Zr4MoIn3 (space group P4/mmm), Hf substituting for Zr (13-fold site), 1 in 16
functional: OFR2
remark: doubtful: it includes the strain energy of another functional's geometry
ΔE_sub: 0.00 eV

tetragonal NiNbGe2 (space group P4/nmm, No. 129)
functional: DFT (PBEsol)
volume: 14.6 Å³ per atom

Ti2GaC MAX phase, phosphorus incorporated on the carbon sublattice, 1 in 8
functional: r²SCAN+D3(BJ)
density of states N(E) averaged over approximately E_F ± 0.4 eV: 0.386 states/eV per atom

Ti3Sn, (110)-oriented film, about 10 Å thick
functional: DFT-LDA
electron work function: 4.75 eV

trigonal Fe5Sn (space group P-3m1, No. 164), (10-10) slab, 3.5 Å film
functional: HISS
remark: doubtful: it includes the strain energy of another functional's geometry
specific surface energy: 1.69 J/m^2

rhombohedral Ga4Al3As7 (space group R3, No. 146), neutral aluminum on the gallium site (site 2 of 2), 42-atom cell
functional: HSE06 hybrid DFT
calculated widest band gap in the vicinity of the Fermi level: 2.063 eV
calculated HOMO-LUMO energy gap ΔE_HL: 2.063 eV

cubic YScAgCu (space group F-43m, No. 216), (110) slab, 9.7 Å film
functional: HSE12
calculated band gap: 0.00 eV

MoCoGa (space group I4mm), (100) surface, 11.0 Å film
functional: vdW-DF2
remark: doubtful: it includes the strain energy of another functional's geometry
specific surface energy: 1.88 J/m^2